Computed values

tetragonal Cl6CuInRb2 (I4/mmm) by r2SCAN+rVV10 => volume 25.3 Å³ per atom